Calculated properties

At the mBJ level, BaCaO₆Ti₂ in Amm2 shows an orientationally averaged effective hole mass (harmonic average) of 1.528 mₑ.